Computed values

Crystal	Case	Theory	Remark	Energy relative to the wurtzite phase [meV per formula unit]
NaCl-type AlN with 25% Zn and 25% Sn substitution on the cation sublattice	stress-free, one quasi-random Al24Zn12Sn12N48 cell	r2SCAN+rVV10	this method missed its lab check	427.5
layered hexagonal GaN co-doped with 12.5 cat% Zn and 12.5 cat% Sn, held flat	stress-free, one quasi-random Ga36Zn6Sn6N48 cell	r2SCAN+rVV10	not checked against measurements	399.9
ZB Al0.75Sc0.25N containing 2.08% magnesium and 2.08% silicon (cation basis)	stress-free, one quasi-random Al34Sc12SiMgN48 cell	DFT-r2SCAN	not checked against measurements	101.4
rocksalt Al0.67Sc0.33N co-doped with 2.08% Si on the cation sublattice and 2.08% C on the anion sublattice	stress-free, one quasi-random Al31Sc16SiCN47 cell	DFT-r2SCAN	the same calculation in r2SCAN+rVV10 missed its lab check	173.9